Simulation summary

Q: What does GAM give for CSe2 (P42/mnm, tetragonal) (at 3 GPa, started as P41212) (remark: doubtful: it includes the strain energy of another functional's geometry)?
A: The enthalpy relative to the P42/mnm phase is -5.20 meV/atom.

Q: What does PET-OMat-S+D3(BJ) (machine-learned potential) give for CS2 (Cmce, orthorhombic) (at 2 GPa)?
A: The enthalpy relative to the P42/mnm phase is -20.60 meV/atom.

Task: estimate the PET-MAD-S 1.6 (machine-learned potential) result for CTe2 (Pbcn, orthorhombic) (at 2 GPa) (remark: doubtful: it includes the strain energy of another functional's geometry).
Answer: enthalpy relative to the P42/mnm phase -32.68 meV/atom